## amorphous In-Ga oxide (In:Ga = 1:1), In atom (bonded to 6 O; 3.43 Å from the defect) at interstitial H (charge -1; as a hydroxyl; nearest metals Ga at 2.4 Å, Ga at 2.6 Å, Ga at 2.6 Å, In at 2.7 Å and In at 3.4 Å)
HSE06 on r2SCAN geometries results
remark: such values missed their lab check, which had only other elements; a learned potential made the glass; metals trap two of the electrons, and in HSE06 such forms are almost never as stable as charge +1
¹¹⁵In quadrupole coupling C_Q (eQV_zz/h): 135 MHz

## α-Al2O3 (space group R-3c), Na on Al's site, charge 0, spin 1, about C1 symmetry, nucleus: O with 3 Al at 1.87 to 1.96 Å and 1 Na at 2.11 Å, with the most spin, mean of 2 alike
r2SCAN on HSE06 geometries results
electric quadrupole interaction constant eQV_zz/h of O-17: -8.94 MHz
local spin population from Voronoi analysis: 0.563 electrons

## amorphous In-Zn oxide (In:Zn = 2:1), O atom (bonded to 3 In and 1 Zn at 2.05 to 2.36 Å), defect-free, quenched sample 5
r2SCAN with semicore states results
remark: such values missed their lab check; a learned potential made the glass
nuclear quadrupole coupling constant C_Q of ¹⁷O: -2.18 MHz

## the gas-phase protolysis ScBr3 + CH3SH → Sc(CH3S)Br2 + HBr
ωB97X-D3(BJ) results
Sc–Br bond distance (reacting bond, first reactant): 2.41 Å
Mayer's bond order for the reacting scandium-bromine bond in the first-listed reactant: 1.12
net charge on the Sc atom in reactant 1 by Hirshfeld partitioning: 0.59 e
length of the reacting H–S bond in the second reactant: 1.34 Å
Mayer bond order of the reacting H-S bond in the second reactant: 0.98

## monoclinic hafnium oxide, iridium at an interstitial site, charge +2, spin 1/2, about Ci symmetry, nucleus: Hf with 7 O at 2.02 to 2.29 Å, 4.73 Å from the atom with the most spin, mean of 2 alike
hybrid DFT (HSE06) results
local spin population from Voronoi analysis: 0.006 electrons
site-projected net spin of p character (PAW sphere): 0.001 electrons
d-orbital spin population in the atom's PAW sphere: 0.006 electrons

## a-InGaZnO (In:Ga:Zn = 2:1:2), Ga atom (with a share of the trapped electrons; neighbours O at 1.88, 1.89 and 1.95 Å; nearest metal Zn at 2.46 Å; 1.91 Å from the defect) at an O vacancy (charge 0; the missing O was bonded to 1 Ga and 3 Zn; nearest metals Zn at 1.2 Å, Ga at 1.9 Å, Zn at 2.3 Å, Zn at 2.6 Å and Zn at 3.6 Å)
LAK on r2SCAN geometries results
remark: such values missed their lab check; a learned potential made the glass
⁷¹Ga quadrupole coupling C_Q (eQV_zz/h): 19.5 MHz
ηQ: 0.73

## gas-phase dissociation Sc(NMe2)3 → Sc(NMe2)2 + NMe2
r2SCAN-D4//ωB97X-D3(BJ) results
remark: not checked against measurements
D_0: 3.50 eV

## InGaZnO4 in the amorphous state, reaction In-O + HBr → In-Br + H-O of one molecule with one In-O bond, 2.07 Å bond (low-product choice), In attacked with 6 O neighbours, leaving O with 1 Ga and 2 In neighbours at 98° and 159° to the bond
rev-vdW-DF2 on r2SCAN+rVV10 geometries results
remark: the same calculation in r2SCAN+rVV10 missed its lab check on reaction energies; a learned potential made the glass; other bonds change too; the search is unsure in glasses with a metal; the molecule falls apart with no barrier
energy of reaction from the separated gas molecule and glass, negative when energetically favored: -0.18 eV